[DFT-r2SCAN] monoclinic Ga2Se3, +2% strain along [001], no Poisson relaxation: hole effective mass (harmonic mean over directions) = 0.429 m₀, elastic strain energy = 2.448 meV per atom, tension-positive uniaxial stress = 1.656 GPa
[TASK] BaGe3Te4 [Pm], +1.5% biaxial strain in the (100) plane, other dimensions held: hole effective mass (harmonic mean over directions) = 0.455 m₀
[TASK] Rb2TaNbO6 [Imm2], +2.25% shear strain between [010] and [100] (remark: doubtful): hole effective mass (harmonic mean over directions) = 1.700 m₀
[r2SCAN+D3(BJ)] monoclinic As7BiS12 [Pm] (remark: doubtful): hole effective mass (harmonic mean over directions) = 1.260 m₀
[optB88-vdW] trigonal NiO4Pt [P-3m1] (remark: doubtful: the gap is so narrow that the bands may be inverted): hole effective mass (harmonic mean over directions) = 2.721 m₀
[EV93] triclinic C4Cl4S3 [P-1], under an applied pressure of 2 GPa: hole effective mass (harmonic mean over directions) = 3.532 m₀
[DFT-PBEsol] orthorhombic Ba2F12HfZr [C222], under biaxial strain of +1.5% in the (100) plane (remark: doubtful): hole effective mass (harmonic mean over directions) = 1.765 m₀
[DFT-r2SCAN] rhombohedral As4Co4SeTe3 [R3], in the unit cell of Ir4As4Te3Se: hole effective mass (harmonic mean over directions) = 0.352 m₀
[rev-vdW-DF2] tetragonal CSe2 [P42/mnm] (remark: doubtful): hole effective mass (harmonic mean over directions) = 1.017 m₀
[vdW-DF2] C10H16N2O2 [P-1], at 1 GPa (remark: doubtful): hole effective mass (harmonic mean over directions) = 4.780 m₀
[DFT-PBEsol] orthorhombic Li2SiSrTe4 [I222]: hole effective mass (harmonic mean over directions) = 0.416 m₀, VRH shear modulus G = 14.11 GPa, aggregate Young's modulus Y (VRH) = 36.44 GPa, Hill-averaged Poisson ratio = 0.291, aggregate compressional wave velocity V_P = 3.232 km/s
[HSE06+D3(BJ)] C8H18N2O4 [C2/m] (remark: doubtful): hole effective mass (harmonic mean over directions) = 3.430 m₀
[TASK] tetragonal BeCd3S4 [I-42m], uniaxial strain ε = +1% along [110]: hole effective mass (harmonic mean over directions) = 0.508 m₀
[SCAN] orthorhombic Ge4S3Te [Amm2] (remark: doubtful: the gap is so narrow that the bands may be inverted): hole effective mass (harmonic mean over directions) = 0.240 m₀
[GAM] PbSiO3 [Pm-3m]: hole effective mass (harmonic mean over directions) = 0.559 m₀
[DFT-r2SCAN] monoclinic NaS4Sn2Y [P2/m]: hole effective mass (harmonic mean over directions) = 0.389 m₀
[DFT-r2SCAN] LuInOSe2 [P4/nmm] (remark: doubtful): hole effective mass (harmonic mean over directions) = 0.822 m₀
[optB88-vdW] tetragonal O3W [P4/ncc], uniaxial strain ε = +1.2% along [100]: hole effective mass (harmonic mean over directions) = 1.621 m₀
[rev-vdW-DF2] monoclinic Se2Te [C2] (remark: doubtful: the gap is so narrow that the bands may be inverted): hole effective mass (harmonic mean over directions) = 0.123 m₀
[TASK] orthorhombic FScSe [Pmmn] (remark: doubtful): hole effective mass (harmonic mean over directions) = 0.516 m₀
[mBJ] orthorhombic O2Sn [Ama2] (remark: doubtful): hole effective mass (harmonic mean over directions) = 4.629 m₀
[r2SCAN+D4] triclinic C9H8BrNO2 [P-1]: hole effective mass (harmonic mean over directions) = 1.814 m₀
[PBEsol+D3(BJ)] Mg2Al2Se5 [P-3m1], at 3 GPa: hole effective mass (harmonic mean over directions) = 0.586 m₀
[N12] monoclinic C2H4N4 [P21/c], under an applied pressure of 1 GPa: hole effective mass (harmonic mean over directions) = 5.703 m₀